Simulation summary

According to DFT-r2SCAN, LaSBr [P$\bar{6}$2m] has a net spin moment of 0.00 μB/atom.
At the DFT-r2SCAN level, Zr3Nb2Si3B [P63/mcm] shows a cell volume per atom of 16.3 Å³ per atom.
According to r²SCAN+rVV10, PbScBr4F [C2/m] has a highest zone-centre vibrational wavenumber excluding the longitudinal-optical (LO) shift of 489 cm⁻¹, a wavenumber of the most intense Raman band in the 120–400 cm⁻¹ region of 133 cm⁻¹, a Raman efficiency of the most intense line between 120 and 400 cm⁻¹ of 300.2 10⁻⁹ per cm and steradian, a total Raman efficiency S$_{tot}$ in the 120–400 cm⁻¹ window without LO lines of 635.1 10⁻⁹ per cm and steradian and an integrated intensity of the strongest Raman peak between 120 and 400 cm⁻¹ relative to the whole spectrum of 25 %.
According to r²SCAN+rVV10, KLiTe [P$\bar{6}$m2] has a theoretical VBM–CBM gap of 2.58 eV.
At the r²SCAN+rVV10 level, ZnTlP [P6$_3$/mmc] shows a density of 7.23 g/cm^3, an E$_{hull}$ (compound itself excluded from the hull) of 64 meV/atom, an energy of cohesion of 2.65 eV per atom and an electronic DOS g(E$_F$) of 0.09 per eV per atom.
At the DFT-HSE06 level, Pd2OCl2 [I41/amd] shows a theoretical smallest direct gap of 2.69 eV.
At the DFT-r2SCAN level, SrCu2Ge2 [I4/mmm] shows a phonon-limited resistivity at room temperature along the most conductive direction (r2SCAN) of 7.96 uOhm cm.
At the DFT (LDA) level, NaZrTcH$_6$ [F$\bar{4}$3m] shows a formation energy from the elements of -0.47 eV per atom.